First-principles data

formula; system; method; remark; result
the reaction H2* → 2 H* on Rh(211) precovered with 2.2 acac per nm²; 1.78 nm² cell, acac: acetylacetonate; harmonic transition-state theory on optB88-vdW//rev-vdW-DF2; the same calculation in rev-vdW-DF2 missed its lab check on clean surfaces' barriers; "log10 of the reverse reaction rate per site in s⁻¹ at unit coverages and 300 °C 8.1; decadic logarithm of the reactive sticking coefficient at 300 °C in the absence of blocking by the layer -0.6"
Cl elimination from adsorbed CoCl2 to adsorbed CoCl on Si-terminated CoSi2(111) already carrying 9.0 Cl/nm²; cell cross-section 1.12 nm^2; harmonic transition-state theory on RPBE//rev-vdW-DF2; "the surface itself rearranges; the layer rearranges into a higher form than its reference, and a lower one may exist; the saddle has no imaginary mode on a rigid slab; may include a further rebuilding of the surface; the saddle is mainly another motion than the bond's breaking"; log10 of the reverse reaction rate per site in s⁻¹ at unit coverages and 300 °C 5.7
the reaction BH3* → BH2* + H* on Mo(110) precovered with 10.7 O per nm²; 1.12 nm² cell; harmonic transition-state theory on r2SCAN+rVV10//rev-vdW-DF2; "the same calculation in rev-vdW-DF2 missed its lab check on clean surfaces' barriers; the layer rearranges into a higher form than its reference, and a lower one may exist; the layer rearranges into a lower form than its reference; the layer has a lower arrangement that the search missed"; log10 of the reverse reaction rate per site in s⁻¹ at unit coverages and 300 °C 9.8
the reaction AlH(EtCp)* → AlH* + (EtCp)* on Al-terminated NiAl(100); -; harmonic transition-state theory on optB88-vdW//rev-vdW-DF2; "the same calculation in rev-vdW-DF2 missed its lab check on barriers; the barrier may be far too high, as the path may not begin at the reactant's lowest pose; no saddle, as the path falls straight to the products"; log10 of the reverse reaction rate per site in s⁻¹ at unit coverages and 300 °C 0.5
SiH4* + Cl* → SiH3* + HCl* on Ru(0001) (5.9 Cl/nm² precoverage); cell cross-section 1.02 nm^2; harmonic transition-state theory on r2SCAN+rVV10//rev-vdW-DF2; "the same calculation in rev-vdW-DF2 missed its lab check on clean surfaces' barriers; may be too fast, as any rise to the separated fragments isn't counted"; log10 of the reverse reaction rate per site in s⁻¹ at unit coverages and 300 °C 3.5
reaction CO* → C* + O* on Al/Co-terminated CoAl(110) precovered with 6.6 O per nm²; cell cross-section 0.91 nm^2; harmonic transition-state theory on r2SCAN+rVV10//rev-vdW-DF2; "the same calculation in rev-vdW-DF2 missed its lab check on clean surfaces' barriers; the energy of spin polarization is rev-vdW-DF2's; the slab's lower magnetic state isn't used"; log10 of the reverse reaction rate per site in s⁻¹ at unit coverages and 300 °C -2.3
reaction H2* + Cl* → HCl* + H* on Ru/Si-terminated CsCl-type RuSi(110) precovered with 8.2 Cl per nm²; cell cross-section 0.97 nm^2; harmonic transition-state theory on rev-vdW-DF2; "this method missed its lab check on clean surfaces' barriers; the surface itself rearranges; the layer rearranges into a lower form than its reference; the layer has a lower arrangement that the search missed; the layer rearranges into a higher form than its reference, and a lower one may exist; the search may have missed a lower arrangement of the layer"; log10 of the reverse reaction rate per site in s⁻¹ at unit coverages and 300 °C 4.3
SiH3Cl* dissociation into SiH2Cl* and H* on the Si-terminated (112) surface of tetragonal MoSi2 with 16.9 preadsorbed F atoms per nm²; cell cross-section 1.24 nm^2; harmonic transition-state theory on rev-vdW-DF2; "this method missed its lab check on clean surfaces' barriers; the surface itself rearranges; the layer rearranges into a higher form than its reference, and a lower one may exist; the layer has a lower arrangement that the search missed; may include a further rebuilding of the surface"; log10 of the reverse reaction rate per site in s⁻¹ at unit coverages and 300 °C 5.8
surface reaction SiH2I2* → SiH2I* + I* on silicon-terminated C54-TiSi2(111) precovered with 5.9 iodine atoms/nm²; cell cross-section 1.36 nm^2; harmonic transition-state theory on rev-vdW-DF2; "this method missed its lab check on clean surfaces' barriers; the surface itself rearranges; the layer has a lower arrangement that the search missed"; log10 of the reverse reaction rate per site in s⁻¹ at unit coverages and 300 °C 0.7
surface reaction SiH3Cl* → SiH2Cl* + H* on silicon-terminated NbSi2(10-12) precovered with 3.9 N(CH3)2/nm²; cell cross-section 1.53 nm^2; harmonic transition-state theory on RPBE//rev-vdW-DF2; the layer rearranges into a higher form than its reference, and a lower one may exist; log10 of the reverse reaction rate per site in s⁻¹ at unit coverages and 300 °C 6.6
splitting of adsorbed HCN into adsorbed CN and one hydrogen adatom on Si-terminated Mo3Si(110) with silicon predeposited at an areal density of 17.7 atoms/nm²; cell cross-section 1.35 nm^2; harmonic transition-state theory on rev-vdW-DF2; "this method missed its lab check on clean surfaces' barriers; the surface itself rearranges; the layer rearranges into a lower form than its reference; the search may have missed a lower arrangement of the layer; the saddle is mainly another motion than the bond's breaking"; log10 of the reverse reaction rate per site in s⁻¹ at unit coverages and 300 °C 5.7
the reaction Si2H6* + Cl* → SiH3SiH2* + HCl* on Ni/Si-terminated NiSi(010) (axes b < a < c); -; harmonic transition-state theory on rev-vdW-DF2; "this method missed its lab check on barriers; the barrier may be far too high, as the path may not begin at the reactant's lowest pose"; log10 of the reverse reaction rate per site in s⁻¹ at unit coverages and 300 °C 9.6
SiH4(a) → SiH3(a) + H(a) on Si-terminated TaSi2(10-12) predosed to a coverage of 6.5 I atoms/nm²; cell cross-section 1.53 nm^2; harmonic transition-state theory on optB88-vdW//rev-vdW-DF2; "the same calculation in rev-vdW-DF2 missed its lab check on clean surfaces' barriers; the surface itself rearranges; the layer rearranges into a higher form than its reference, and a lower one may exist; an adsorbed state may be short-lived; the barrier may be far too high, as the path may not begin at the reactant's lowest pose; the search may have missed a lower arrangement of the layer; getting through the layer probably has a higher barrier"; log10 of the reverse reaction rate per site in s⁻¹ at unit coverages and 300 °C 10.7
reaction TiCpCl3* → TiCpCl2* + Cl* on Si/Ti-terminated Ti5Si3(0001); -; harmonic transition-state theory on r2SCAN+rVV10//rev-vdW-DF2; "the same calculation in rev-vdW-DF2 missed its lab check on barriers; run without spin, with rev-vdW-DF2's change with spin added; the program warned about an electronic state; an adsorbate's ring lies on the surface, and has nearly left its metal; the path may rise further; it probably has a faster way to split; only an estimate, as no saddle converged"; log10 of the reverse reaction rate per site in s⁻¹ at unit coverages and 300 °C -11.0
the reaction Ti(NH2)(HI)I2* → Ti(NH2)I2* + HI* on N/Ti-terminated TiN(100); -; harmonic transition-state theory on optB88-vdW//rev-vdW-DF2; "the same calculation in rev-vdW-DF2 missed its lab check on barriers; no saddle was found on the path"; log10 of the reverse reaction rate per site in s⁻¹ at unit coverages and 300 °C 13.1
reaction [CH3][N]1[SiH]2[N]([CH3])[C]12[CH3]* → [CH3][N]1[Si]2[N]([CH3])[C]12[CH3]* + H* on Ni(111); -; harmonic transition-state theory on rev-vdW-DF2; "this method missed its lab check on barriers; it probably has a faster way to split"; "log10 of the reverse reaction rate per site in s⁻¹ at unit coverages and 300 °C 10.1; base-10 logarithm of the reactive sticking coefficient at 300 °C 0.0"
reaction H2O* + I* → HI* + OH* on Al/Cu-terminated η2-CuAl(001) (axes b < c < a); -; harmonic transition-state theory on r2SCAN+rVV10//rev-vdW-DF2; the same calculation in rev-vdW-DF2 missed its lab check on barriers; log10 of the reverse reaction rate per site in s⁻¹ at unit coverages and 300 °C 12.5
the reaction Al(iPr-amd)(C2H5)2* → Al(iPr-amd)(C2H5)* + C2H5* on Al-terminated Ni2Al3(10-11); iPr-amd: N,N'-diisopropylacetamidinate; harmonic transition-state theory on RPBE//rev-vdW-DF2; -; "log10 of the reverse reaction rate per site in s⁻¹ at unit coverages and 300 °C -7.5; base-10 logarithm of the reactive sticking coefficient at 300 °C -25.5"
the reaction Zn(C2H5)* + PtF6* → Zn(C2H5)F* + PtF5* on Pt(111); -; harmonic transition-state theory on RPBE//rev-vdW-DF2; "the path may rise further; only an estimate, as no saddle converged; further bonds break past the saddle"; log10 of the reverse reaction rate per site in s⁻¹ at unit coverages and 300 °C 5.0
Si3H8* scission to SiH3SiHSiH3* + H* over Ni-terminated δ-phase Ni2Si (100) (lattice axes b < a < c) carrying 2.9 preadsorbed PF3 per nm²; cell cross-section 1.05 nm^2; harmonic transition-state theory on rev-vdW-DF2; "this method missed its lab check on clean surfaces' barriers; the layer rearranges into a higher form than its reference, and a lower one may exist; an adsorbate has partly split"; log10 of the reverse reaction rate per site in s⁻¹ at unit coverages and 300 °C 9.1
elementary step AlH(CH3)2* → AlH(CH3)* + CH3* over the Al termination of Al3Ti(110) in the presence of preadsorbed fluorine (15.0 atoms/nm²); cell cross-section 1.4 nm^2; harmonic transition-state theory on rev-vdW-DF2; "this method missed its lab check on clean surfaces' barriers; the surface itself rearranges; the layer rearranges into a lower form than its reference; the layer has a lower arrangement that the search missed; the barrier may be too high, as the path starts above the reactants' lowest state; the saddle has no imaginary mode on a rigid slab; the layer rearranges into a higher form than its reference, and a lower one may exist; may include a further rebuilding of the surface; the saddle is mainly another motion than the bond's breaking"; log10 of the reverse reaction rate per site in s⁻¹ at unit coverages and 300 °C -13.7
reaction Ti(N(CH3)2)3(Cp)* → Ti(cyclo[CCHCHCHCH])(N(CH3)2)3* + H* on Si-terminated TiSi(210) (axes b < c < a); -; harmonic transition-state theory on r2SCAN+rVV10//rev-vdW-DF2; "the same calculation in rev-vdW-DF2 missed its lab check on barriers; an adsorbate's ring lies on the surface, and has nearly left its metal; the barrier may be too low, as DFT didn't follow the whole path"; log10 of the reverse reaction rate per site in s⁻¹ at unit coverages and 300 °C -1.2
reaction Hf(CH3O)(MeCp)2(NH2)* → Hf(CH3OH)(MeCp)2(NH)* on Hf/N-terminated HfN(100); -; harmonic transition-state theory on RPBE//rev-vdW-DF2; "a pose with a barely broken bond is lower; the barrier may be far too high, as the path may not begin at the reactant's lowest pose"; log10 kr (s⁻¹) for the reverse reaction at 300 °C 13.1
the reaction Mo(NH3)(CO)4* → Mo(CO)4* + NH3* on Mo/N-terminated β-Mo2N(001); -; harmonic transition-state theory on rev-vdW-DF2; "this method missed its lab check on barriers; a bond is so stretched that an adsorbate may be little more than its pieces; a ligand is bound by another atom than usual; the program warned about an electronic state; only an estimate, as no saddle converged"; log10 of the reverse reaction rate per site in s⁻¹ at unit coverages and 300 °C 8.5